At the PBEsol+DMFT level, Cu1 Se2 V1 (P6₃mc) shows a maximum long-time d-shell magnetic moment in the paramagnetic phase of 0.312 Bohr magnetons and a largest instantaneous d-shell moment m_inst of 1.967 Bohr magnetons.